Simulation summary

* Ba2BiO6 (Fm-3m): DFT-r2SCAN calculated band gap 0.0 eV
* rhombohedral Mo2Si3C5 (R3m, #160), +2% (0001) biaxial strain, out-of-plane dimension fixed: DFT-HSE06 calculated band gap 0.0 eV
* Cd3HgS2Se2 (R3m), +2% biaxial strain in the (10-10) plane: r²SCAN+rVV10+SOC calculated band gap 0.4 eV
* InAlPAs (R3m): DSH calculated band gap 2.1 eV
* orthorhombic Zr3N2O3 (Cmcm, #63): RS-DDH+SOC calculated band gap 4.4 eV
* hexagonal TaNi5 (P-62m, #189), uniaxial [0001] strain of -4.5%, laterally clamped: DFT-PBEsol calculated band gap 0.0 eV
* Hf2N2O (I4/mmm): DD-r²SCANH calculated band gap 3.7 eV
* tetragonal GeZr3O8 (I-42m, #121): r²SCANh calculated band gap 5.5 eV
* tetragonal BaSrTe2 (P4/mmm, #123), ε_[001] = +1%, uniaxial: M06 calculated band gap 3.0 eV
* zinc-blende indium nitride, at 2.5 gigapascals: r²SCANh calculated band gap 0.5 eV [observed: InN (zincblende, F-43m) at ambient pressure: band gap = 0.61 eV (direct)]
* orthorhombic strontium molybdate (SrMoO4) (Cmcm, #63): DFT-PBEsol calculated band gap 3.9 eV
* orthorhombic Sr2FeO3 (Immm, #71): DFT-HSE06 (remark: doubtful) calculated band gap 1.7 eV
* trigonal TiMoSi3C5 (P3m1, #156): DFT-HSE06 calculated band gap 0.0 eV
* Li2MgH4 (I4/mmm): GW (G0W0 from r²SCAN) calculated band gap 4.7 eV
* orthorhombic cadmium orthosilicate (Cd2SiO4) (Pbam, #55): HISS calculated band gap 3.9 eV
* RbNaAuSb (Ama2): DFT (LDA) calculated band gap 0.7 eV
* rhombohedral Be4Mg3Se2Te5 (R3m, #160): DFT-HSE06 calculated band gap 2.5 eV
* orthorhombic gallium vanadate (GaVO4) (Cmcm, #63): MS-B86bl calculated band gap 3.2 eV
* Ba3Ga2O6 (I4/mmm): evGW@r²SCAN calculated band gap 2.5 eV
* monoclinic SnSi3 (Cm, #8), +3% biaxial strain parallel to (001): DFT-PBEsol (remark: doubtful: the gap is so narrow that the bands may be crossed or inverted) calculated band gap 0.1 eV
* cubic Ba2ScBiO6 (Fm-3m, #225): r²SCAN+rVV10 calculated band gap 2.5 eV
* monoclinic PbPtS3Se (C2/m, #12): DFT-HSE06 calculated band gap 0.6 eV
* orthorhombic Rb2CuBi (Cmcm, #63): DD-PBE0 calculated band gap 1.3 eV
* zinc-blende ZnO, ε_[110] = -1.6%, uniaxial: DFT (LDA) calculated band gap 0.6 eV [observed: unstrained ZnO (zinc blende, F-43m): band gap = 3.27 eV]